Simulation summary

We ran r²SCAN on Mg2PtGa (P63/mmc) and found that its Vzz(Pt) is -4.85 ×10²¹ V/m² and its ηQ(Pt) is 0.00.
We ran HSE06 + spin-orbit coupling on hole carriers in In2SeTe (P-6m2, No. 187) and found that its thermoelectric power (TEP) at 900 K with doping of 1e+21 per cubic centimetre is 49 μV K⁻¹.
When Br3K6O (R-3c, No. 167) is calculated with r2SCAN+rVV10, the O quadrupolar coupling constant CQ (absolute value) is 0.114 MHz, the highest nuclear quadrupole resonance frequency of oxygen is 0.034 MHz, the Vzz(Br) is -0.85 ×10²¹ V/m², the ηQ(Br) is 0.53, the Br quadrupolar coupling constant CQ (absolute value) is 6.36 MHz and the highest nuclear quadrupole resonance frequency of bromine is 3.33 MHz.
We ran r2SCAN+rVV10 on the 197Au Mössbauer effect in AuF6Sn (P-1, No. 2) and found that its nuclear quadrupole splitting of Au is -2.90 mm/s, its Vzz(Au) is -27.3 ×10²¹ V/m² and its ηQ(Au) is 0.04.
When O16P4Sb3Sn (Pm, No. 6) is calculated with r²SCAN, the electron effective mass along the b axis is 3.3 m0 and the electron effective mass me* along the a direction is 7.2 m0.
We ran HSE06 + spin-orbit coupling on BiInS3 (Pnma, No. 62) and found that its a-axis Seebeck coefficient αa (undoped, T = 900 K) is -517 μV K⁻¹, its thermopower S (undoped, b direction, 900 K) is -708 μV K⁻¹ and its intrinsic Seebeck coefficient along the c axis at 900 K is -255 μV K⁻¹.
We ran r²SCAN on AuCa2 (C2/m, No. 12) and found that its Vzz(Au) is 9.96 ×10²¹ V/m², its ηQ(Au) is 0.57, its Au quadrupolar coupling constant CQ (absolute value) is 132 MHz and its highest nuclear quadrupole resonance frequency of gold is 69.4 MHz.
When the Al0.0625Ga0.9375P0.6875Sb0.3125/AlAs heterojunction on GaAs(001) is calculated with HSE06 + spin-orbit coupling (remark: the electron barrier from the first layer into the second and hole barrier from the first layer into the second missed their lab checks), the conduction-band edge of AlAs above that of Al0.0625Ga0.9375P0.6875Sb0.3125 is -0.307 eV.